Calculated properties

tetragonal CaAu5Ga intermetallic (space group I-4m2, #119) by r2SCAN meta-GGA -> theoretical band gap 0.00 eV
MgCu2GeS3Se (space group Cm) by SCAN0 -> theoretical band gap 2.79 eV
tetragonal Mg2Ir2Si (magnesium iridium silicide) (space group P4/mbm, #127), (100)-oriented surface, 9.1 Å film by TM -> theoretical band gap 0.00 eV
Ni5AsTe2 (space group I4/mmm), sheet, 2 layers by r2SCAN+D3(BJ) -> theoretical band gap 0.00 eV
hexagonal BaRh3Ge2 (barium rhodium germanide) (space group P6/mmm, #191) by HSE06 hybrid DFT -> theoretical band gap 0.00 eV
monoclinic Sc3TaNb2C6 (scandium tantalum niobium carbide) (space group C2/m, #12) by HSE06 hybrid DFT -> theoretical band gap 0.00 eV
Sn3Ge2Si (space group Cm), (010) surface, 8.6 Å film, hydrogen-capped by mBEEF -> theoretical band gap 1.30 eV
tetragonal Y2InGaAl4 intermetallic (space group P4/mmm, #123) by WC -> theoretical band gap 0.00 eV
Fe2Pd8Au intermetallic, (001) slab, about 12 Å thick (on the ordered crystal's own axes) by HSE12s -> theoretical band gap 0.00 eV
tetragonal BaCaMo2O8 (barium calcium molybdenum oxide) (space group I-4, #82) by HSE06 hybrid DFT -> theoretical band gap 5.32 eV
Mg6PtAg2 (space group P-3m1), (10-11) surface, 14.7 Å film by HSE12s -> theoretical band gap 0.00 eV
trigonal TaHfCN(11-20) slab (space group P3m1, #156), 7.7 Å film by HSE06 hybrid DFT -> theoretical band gap 0.00 eV